Calculated properties

At the HSE06 level, AgCuCdSnS4 (I-4) shows a hole conductivity effective mass (directional harmonic mean) of 0.375 m_e.
At the r2SCAN+rVV10 level, trigonal B₄NP₃ (P3m1) shows a hole conductivity effective mass (directional harmonic mean) of 0.339 m_e.
At the rMS-RPBEl level, monoclinic Au₂LuO₆Sc (P2/m) (remark: doubtful) shows a hole conductivity effective mass (directional harmonic mean) of 0.924 m_e.
At the vdW-DF level, tetragonal Cs₂I₆Po (I4/m) (remark: doubtful) shows a hole conductivity effective mass (directional harmonic mean) of 1.373 m_e.
According to MVS, monoclinic N₄SiSn₂ (P2₁/m) has a hole conductivity effective mass (directional harmonic mean) of 1.559 m_e.
According to PBEsol, ZnInAlTe4 (I-4) has a hole conductivity effective mass (directional harmonic mean) of 0.222 m_e, a G_Hill of 17.98 GPa, a Hill Young's modulus EH of 45.13 GPa, an elastic stiffness constant C11 of 46.18 GPa and an elastic stiffness constant C12 of 20.00 GPa.
According to LDA, Zn2HfSiO6 (R3) has a hole conductivity effective mass (directional harmonic mean) of 2.891 m_e.
At the mBEEF level, orthorhombic Cd₄MgSe₄Te (Imm2) (remark: doubtful) shows a hole conductivity effective mass (directional harmonic mean) of 0.372 m_e.
According to MVS, HfTi2PtS8 (C2/m) has a hole conductivity effective mass (directional harmonic mean) of 0.497 m_e.
According to LDA, orthorhombic Li₂SSe₂Si (Imm2) has a hole conductivity effective mass (directional harmonic mean) of 0.745 m_e.
At the r2SCAN+rVV10 level, monoclinic BaO₁₂SrTa₄ (P2/m) (remark: doubtful) shows a hole conductivity effective mass (directional harmonic mean) of 1.738 m_e.
At the PBEsol level, monoclinic Al₂CdSe₂Te₂ (C2) shows a hole conductivity effective mass (directional harmonic mean) of 0.313 m_e, a G_Hill of 18.42 GPa, a Hill Young's modulus EH of 46.74 GPa, a polycrystalline Poisson's ratio ν (Hill average) of 0.268 and a speed of sound (longitudinal, polycrystalline) of 3.474 km/s.
At the r2SCAN+rVV10 level, monoclinic B₂MgO₄ (C2/c) shows a hole conductivity effective mass (directional harmonic mean) of 3.388 m_e.
According to r2SCAN, monoclinic ordered Cs₀.₇₅Rb₁.₂₅Se (Pm) (remark: doubtful) has a hole conductivity effective mass (directional harmonic mean) of 1.855 m_e.
At the r2SCAN+D3(BJ) level, rhombohedral Au₂Cl₆SnSr (R-3) shows a hole conductivity effective mass (directional harmonic mean) of 2.384 m_e and a highest Γ-point phonon frequency of the simulation cell of 242.4 cm⁻¹.
According to PBEsol, SrLaAgSe3 (Cmcm) has a hole conductivity effective mass (directional harmonic mean) of 0.488 m_e.